{"formula": "Zr-Nb-In compound ZrNbIn", "sg": "I4mm", "xc": "rev-vdW-DF2", "DOS within ~0.2 eV of EF [states/eV per atom]": 1.260, "average Fermi velocity [10⁵ m/s]": 2.293}
{"formula": "lanthanum yttrium palladium oxide (LaY3Pd4O10)", "sg": "Pm", "xc": "PBE0", "calculated Eg^dir [eV]": 3.794}
{"formula": "RuAu3", "sg": "Pm-3m", "case": "on the lattice of RuPt3", "xc": "HISS+SOC", "calculated bandgap energy [eV]": 0.00}
{"formula": "palladium copper germanide (Pd3Cu2Ge)", "sg": "Cmmm", "case": "under uniaxial strain of -3% in the [010] direction", "xc": "r2SCAN+SOC", "DOS within ~0.2 eV of EF [states/eV per atom]": 0.246, "strain energy [meV/atom]": 4.412, "σ (uniaxial, tension positive) [GPa]": -3.283}